## (110) bcc niobium metal surface, 11.7 Å thick layer
revPBE results
remark: doubtful: it includes the strain energy of another functional's geometry
surface energy per unit area: 1.99 J m-2
experiment: Nb (Im-3m): mean surface energy 2.1 J/m² (high temperature, near melting point)

## tetragonal NbGe2 (niobium digermanide) (#139), (001) surface plane, 12.7 Å thick layer
DFT (PBEsol) results
surface energy per unit area: 1.40 J m-2

## (110) anatase titania surface (#141), 6.7 Å thick layer
RPBE results
remark: doubtful: it includes the strain energy of another functional's geometry
surface energy per unit area: 0.98 J m-2
experiment: TiO2 (anatase, I41/amd): mean surface energy 0.74 J/m² (anhydrous surface)

## cubic Na3PS4 (sodium thiophosphate) (#217), (001) surface plane, 17.3 Å thick layer
DFT (PBEsol) results
surface energy per unit area: 0.31 J m-2

## (10-10) hcp elemental silver surface, 9.9 Å thick layer
SevenNet-l3i5 (machine-learned potential) results
surface energy per unit area: 0.70 J m-2
experiment: Ag (Fm-3m): mean surface energy 1.12 J/m² (at the melting point)

## (010) orthorhombic B2NbTi surface (#38), 8.2 Å thick layer
DFT (r2SCAN) results
surface energy per unit area: 3.71 J m-2

## (100) t-zirconium oxide surface, 12.7 Å thick layer
revTPSS results
remark: doubtful: it includes the strain energy of another functional's geometry
surface energy per unit area: 1.34 J m-2
experiment: ZrO2 (tetragonal, P42/nmc): mean surface energy 0.9 J/m² (powder, nanostructure, surface enthalpy, nanocrystalline, area from XRD crystallite size, oxide melt solution calorimetry)

## PdPb2Sn2 (P2/c), (100) surface, 18.1 Å film
DFT (PBEsol) results
remark: doubtful: it includes the strain energy of another functional's geometry
surface energy per unit area: 0.34 J m-2

## In5P3Sb2 (Imm2), (100) surface, 8.6 Å film
r²SCAN+D3(BJ) results
remark: doubtful: it includes the strain energy of another functional's geometry
surface energy per unit area: 0.65 J m-2

## CaGa2As2 (R-3m), (11-20) surface, 6.1 Å film
DFT (PBEsol) results
remark: doubtful: it includes the strain energy of another functional's geometry
surface energy per unit area: 0.90 J m-2

## (11-20) rhombohedral AsBiInSb surface (#160), 6.2 Å thick layer
DFT (PBE) results
surface energy per unit area: 0.31 J m-2

## (110) tetragonal NiPtSi2 surface (#99), 6.9 Å thick layer
DFT (LDA) results
surface energy per unit area: 1.04 J m-2

## tetragonal HfO2 (hafnium dioxide) (#137), (100) surface plane, 3.6 Å thick layer
DFT (PBEsol) results
surface energy per unit area: 1.05 J m-2

## (110) rock salt lead(II) telluride surface (#225), 6.9 Å thick layer
PET-OMat-S (machine-learned potential) results
surface energy per unit area: 0.42 J m-2

## CoCuAl2 (Pmn21), (100) surface, 8.3 Å film
PET-OMat-S (machine-learned potential) results
surface energy per unit area: 1.36 J m-2

## (110) tetragonal Al5CoNi4 surface (#123), 4.0 Å thick layer
SevenNet-0 (machine-learned potential) results
surface energy per unit area: 1.57 J m-2